Simulation summary

Task: estimate the HSE result for LaCo2NiCu2 in Cccm.
Answer: calculated VBM–CBM gap 0.0 eV

Q: What does PBEsol+DMFT give for Mg3Sc4Rh in P4/mmm?
A: The largest screened d-shell local moment in the paramagnetic phase is 0.059 μ_B, the instantaneous d-shell moment (maximum over sites) is 1.194 μ_B and the quasiparticle mass enhancement factor m*/mb is 1.012.